DFT results

compound & space group & case & functional & remark & result \\
\hline
tetragonal AlNbO$_{4}$ & I4$_{1}$md & [001]–[100] shear strain: +0.75% & DFT (r2SCAN) & - & strain energy 0.220 meV per atom; shearing stress 0.912 GPa \\
trigonal TaTi$_{3}$S$_{4}$Se$_{4}$ & P3m1 & in the TaMo$_{3}$S$_{4}$Se$_{4}$ lattice & rVV10 & without LO-TO splitting & highest Γ-point phonon frequency 382 cm^-1 \\
tetragonal RhZnAl$_{4}$ & I4$_{1}$/amd & - & DFT (LDA) & - & density of states N(E) averaged over approximately E$_{F}$ ± 0.4 eV 0.369 states/eV per atom \\
hexagonal KAgF$_{2}$ & P6$_{3}$/mmc & (11-20) biaxial strain, ε$_{∥}$ = +3%, ε$_{⊥}$ = 0 & DD-PBE0 & - & theoretical minimum direct energy gap 6.463 eV \\
CN & Pnnm & +0.8% biaxial strain in the (010) plane & DFT-PBEsol & - & cell volume per atom 6.2 A^3/atom \\
orthorhombic BeHgS$_{2}$ & Pmc2$_{1}$ & - & r2SCAN+D4 & - & formation enthalpy -0.73 eV atom⁻¹ \\
cubic RhAu$_{3}$ & Pm-3m & - & MS2 & - & density of states N(E) averaged over approximately E$_{F}$ ± 0.4 eV 0.977 states/eV per atom \\
rhombohedral Al$_{2}$GaAs$_{3}$ & R3 & - & DFT-PBEsol & - & lowest q = 0 optical phonon frequency ν$_{opt}$ (minus sign if imaginary) 62.17 cm^-1 \\